At the DFT (LDA) level, ordered Mg0.4Zn0.6O (Cm, No. 8) (remark: doubtful: it includes the strain energy of another functional's geometry) shows an energy of formation of -2.2 eV per atom. According to DFT (r2SCAN), GeSn2S3Se3 (R3, No. 146) (remark: doubtful: it includes the strain energy of another functional's geometry) has an energy of formation of -0.3 eV per atom. According to PET-OMat-S (machine-learned potential), CdHgZnS3 (Cm, No. 8) has an energy of formation of -0.5 eV per atom. At the DFT-PBEsol level, VWGe2Si2 (P4mm) shows an energy of formation of -0.3 eV per atom. At the revTPSS level, AlSnSe2 (I4/mcm, No. 140) (remark: doubtful: it includes the strain energy of another functional's geometry) shows an energy of formation of -0.6 eV per atom. At the AM05 level, LaPdAg2 (R3m, No. 160) shows an energy of formation of -0.3 eV per atom. At the hybrid DFT (HSE06) level, AgPdSn (R-3m, No. 166) (remark: doubtful: it includes the strain energy of another functional's geometry) shows an energy of formation of -0.3 eV per atom. According to AM05, ordered Al2Se1.5S1.5 (P1, No. 1) has an energy of formation of -0.9 eV per atom.